r²SCAN+rVV10 with HSE06 band edges gives orthorhombic BiVO4(010) with a BaTiF6(10-10) overlayer (remark: this method missed its lab check) a ΔEc (BaTiF6 relative to BiVO4) of 0.56 eV. r²SCAN+rVV10 with HSE06 band edges gives PbTe(110) with a BaNiO3(11-20) overlayer a ΔEc (BaNiO3 relative to PbTe) of 0.12 eV. r²SCAN+rVV10 with dielectric-dependent hybrid r²SCAN band edges predicts that MgGeP2(110) with a SiGe(110) overlayer (remark: not checked against measurements) has a ΔEc (SiGe relative to MgGeP2) of 0.02 eV. r²SCAN+rVV10 with HSE06 band edges predicts that PbSe(100) with a CaSe(100) overlayer (remark: this method missed its lab check) has a ΔEc (CaSe relative to PbSe) of 1.56 eV. r²SCAN+rVV10 with HSE06 band edges predicts that Bi2O2Te(101) with a ZrSiO4(100) overlayer has a ΔEc (ZrSiO4 relative to Bi2O2Te) of 2.92 eV. r²SCAN+rVV10 with HSE06 band edges gives BaSe(100) with a PbCl2(100) overlayer (remark: this method missed its lab check) a ΔEc (PbCl2 relative to BaSe) of 0.57 eV. r²SCAN+rVV10 with HSE06 band edges gives P42/nmc HfO2(100) on C2/c Bi2Se3O10(100) (remark: this method missed its lab check) a ΔEc (HfO2 relative to Bi2Se3O10) of 2.29 eV. r²SCAN+rVV10 with HSE06 band edges gives Fm-3m PbSe(110) on Cc Cu2SnS3(010) (remark: this method missed its lab check) a ΔEc (PbSe relative to Cu2SnS3) of -0.65 eV. r²SCAN+rVV10 with HSE06 band edges gives ScAlN2(010) [wurtzite (10-10)] with a PbSe(100) overlayer (remark: this method missed its lab check) a ΔEc (PbSe relative to ScAlN2) of -2.81 eV. r²SCAN+rVV10 with HSE06 band edges gives AgAlSe2(103) with a SnS(100) overlayer (remark: this method missed its lab check) a ΔEc (SnS relative to AgAlSe2) of -0.09 eV. r²SCAN+rVV10 with HSE06 band edges gives Na2Se(110) with a Bi2O2Se(101) overlayer a ΔEc (Bi2O2Se relative to Na2Se) of -2.32 eV. r²SCAN+rVV10 with HSE06 band edges predicts that MgSc2S4(110) with a BiAlO3(11-20) overlayer (remark: this method missed its lab check) has a ΔEc (BiAlO3 relative to MgSc2S4) of 0.20 eV.